Simulation summary

Ge_Y in YAl3N4 in No. 8 (an ordered alloy) was studied in DD-RSH-CAM + a hydrogenic model with r2SCAN's band mass (remark: this method missed its lab check), where its transition level above valence band (+1/0) equals 4.23 eV and its transition level below conduction band (+1/0) equals 0.04 eV.
The reaction Si-CH3 + H2 → Si-H + CH4 of one molecule with one Si-CH3 bond in amorphous carbon-doped silicon oxide (SiCOH) with a methyl/Si molar ratio of one third (represented by Si30C10O55H30) (at one 1.83 Å bond picked as typical, with the attacked Si bonded to 3 O and 1 C, and the leaving C to 3 H and 1 Si at angles of 110°, 111° and 112° to the bond, with the molecule beside it, before it reacts) was studied in r2SCAN+rVV10 (remark: the glass is a bond-switching model), where its distance from the attacked Si to the leaving C equals 1.83 Å, its distance from the attacked Si to the molecule's attacking H equals 3.15 Å, its distance from the molecule's attacking H to the transferred H equals 0.74 Å and its distance from the leaving C to the transferred H equals 3.11 Å.
the water-solvated [MoOCl(OH)2(H2O)2] complex (distorted octahedral, doublet) was studied in ωB97M-V/SMD//B3LYP-D4 with no outer waters, where its spin population on Mo equals 0.98.
Within HSE06, In_Si in zinc-blende Ge0.5Si0.5 in No. 216 (ordered model, charge -1) is found to have a distance from In to Ge (the 4 nearest Ge) of 2.54 Å and a stretching force constant between In and Ge (the 4 nearest Ge) of 7.8 eV/Å².
(20-23)[1-210] STGB in hcp Zr was studied in r2SCAN (remark: r2SCAN puts another bulk phase lower; may depend on the cell's size), where its radius of the largest interstitial hole, to the nearest nucleus equals 2.29 Å.
Si_N in ordered Sc0.125Al0.875N in No. 8 (an ordered alloy, on the 2a site with 4 Al neighbours at a mean 1.94 Å, with the pure elements as reservoirs) was studied in HSE06 (remark: an unsure finite-size correction; not checked against measurements), where its formation energy with Fermi level at valence band top (charge +5) equals -2.22 eV.
Re on Si's site in beta-Si3N4 in P63/m (with the pure elements as reservoirs) was studied in rev-vdW-DF2 with HSE06 band edges (remark: not checked against measurements), where its formation energy with Fermi level in mid gap equals 6.29 eV and its most stable charge with Fermi level in mid gap equals 0.00 e.
Within r2SCAN, interstitial O2 in low-density a-InGaZnO4 (5.24 g/cm³) (at a site beside a void where it rests at charge 0 as a triplet O2 molecule, with O bonded to no metal, and O bonded to no metal) (remark: a learned potential made the glass; not checked against measurements, and a related check on crystals missed; one site in one model; includes a lasting rearrangement of the glass) is found to have an effective correlation energy U of 0.21 eV.
Al at the Σ27 (115)[1-10] symmetric tilt grain boundary in fcc Cu (most stable site, one solute atom per 1.00 nm²) was studied in r2SCAN, where its shortest Al-Cu distance from the solute equals 2.54 Å, its Bader charge of the Al solute equals 1.47 e and its Voronoi volume of the Al solute equals 12.8 Å³.
A Zn atom (in C2H5Zn; bonded to C, and to 3 O of the surface) of reacted ZnEt2 (split into C2H5Zn (on O) and C2H5 (on Al)) on amorphous Al2O3 with 7.2 OH groups/nm² (coverage 0.45 per nm²) was studied in r2SCAN ΔSCF on r2SCAN+rVV10 geometries (remark: its lab check passed, but had no case like this; one small patch, and a learned potential made the glass; the surface is metastable, as it has a lower form; its calibration, in a metal, may not carry over; other products may be lower), where its core-level Zn 2p3/2 binding energy (from the vacuum level of the adsorbate-free surface, calibrated to one measured line) equals 1026.80 eV.
Within transition-state theory on optB88-vdW//r2SCAN+rVV10, trichloro(propyl)silane adsorbed on amorphous SiO2 with 4.1 OH per nm² (1.45 nm² cell, gas at 10 Pa) (remark: not checked against measurements; one patch of a glass that a learned potential made; the slab has a lower form) is found to have a log10 of the equilibrium fractional coverage by the intact molecule, ignoring reactions (250 °C) of -4.0.
An O atom (bonded to 4 In; 3.98 Å from the defect) at an O vacancy holding one H (charge -1; as H on metal; the missing O was bonded to 2 In and 1 Zn; nearest metals In at 1.7 Å, In at 2.1 Å, Zn at 2.1 Å, In at 3.4 Å and In at 3.5 Å) in amorphous In-Ga-Zn-O (In:Ga:Zn = 4:2:3) was studied in r2SCAN (remark: not checked against measurements; a learned potential made the glass; metals trap two of the electrons, and in HSE06 such forms are almost never as stable as charge +1; without the cell's charged background, about 0.2 eV higher per unit of positive charge; with the core hole its sign may differ), where its initial-state O 1s binding-energy shift (relative to its element's mean in the defect-free film) equals -0.02 eV and its initial-state O 1s binding-energy shift (relative to the same atom without the defect) equals -0.38 eV.
An ordered alloy with C on 1 of 8 In sites in InP in F-43m (neutral In7CP8 cell of symmetry F-43m) was studied in RPBE, where its mean lattice constant a (of the host's cell) equals 5.842 Å.
Within HSE06 ΔSCF, the mean line of the regular Ga atoms inside the GaAs in a stack of fully strained In0.5Ga0.5P epilayer on GaAs(001) (remark: one small model of the interface; the alloy is an ordered stand-in) is found to have a difference of the Ga 2p binding energy from that of gaseous GaCl3 (the solid's counted from the valence band maximum of GaAs, and the gas's from the vacuum level) of -9.68 eV.
Within dielectric-dependent r2SCAN hybrid on r2SCAN geometries, the extrinsic Frank partial in SiC in No. 216 (Burgers vector 1/3⟨111⟩, line along ⟨110⟩, fault plane (111), lowest core structure found, dipole array with cores 15 Å apart) (remark: not checked against measurements; the cell has little or no gap, so it may not be converged; an electronic state is unsure) is found to have a line energy (core, elastic and stacking fault parts, mean of the C and Si cores) of 2.722 eV/Å.
Within r2SCAN+rVV10, atomic sulfur on hydrogen-terminated silicon (111) with one hydrogen per top-layer silicon atom (coverage 0.87 per nm²) (remark: at best metastable, as a reacted form is lower in r2SCAN+rVV10; a bond of the surface opens; some Bader basins are ill defined) is found to have a net Bader charge on the adsorbate of -1.36 e.